DFT results

Q: What does r2SCAN give for rhombohedral Cu$_{3}$V$_{4}$Te$_{8}$ (R3m)?
A: The ΔH$_{f}$ is -0.39 eV/atom.

Task: estimate the r2SCAN result for tetragonal Ta$_{2}$NiIr (P4/mmm).
Answer: ΔH$_{f}$ -0.42 eV/atom

Q: What does r2SCAN give for monoclinic Ti$_{4}$BBi (P2$_{1}$/m)?
A: The ΔH$_{f}$ is -0.32 eV/atom.

Q: What does r2SCAN give for Ba8RhAu2Ga (Cmmm)?
A: The ΔH$_{f}$ is -0.40 eV/atom.

Q: What does r2SCAN give for Sc3BBi (Cmmm)?
A: The ΔH$_{f}$ is -0.59 eV/atom.

Q: What does r2SCAN give for cubic NbNiCuIn (F$\bar{4}$3m)?
A: The ΔH$_{f}$ is -0.08 eV/atom.

Q: What does r²SCAN+rVV10 give for triclinic CuC$_{6}$H$_{8}$O$_{4}$·2H$_{2}$O (P$\bar{1}$)?
A: The ΔH$_{f}$ is -0.65 eV/atom.

Q: What does r2SCAN give for tetragonal ScFeGe (P4/nmm)?
A: The ΔH$_{f}$ is -0.59 eV/atom.

Q: What does r2SCAN give for monoclinic V$_{3}$CoRh$_{6}$ (P2$_{1}$/m)?
A: The ΔH$_{f}$ is -0.35 eV/atom.

Task: estimate the r2SCAN result for tetragonal Na$_{2}$SrV$_{4}$O$_{12}$ (P4/nbm).
Answer: ΔH$_{f}$ -2.67 eV/atom

Q: What does r2SCAN give for monoclinic BaGaAl (C2)?
A: The ΔH$_{f}$ is -0.40 eV/atom.

Q: What does r2SCAN give for monoclinic Mg$_{16}$Al$_{13}$ (Cm)?
A: The ΔH$_{f}$ is -0.01 eV/atom.